Computed values

Crystal  Space group  Method  Formation energy [eV per atom]
Zr2PdAl2  P4/mbm  PET-OMat-S (machine-learned potential)  -0.63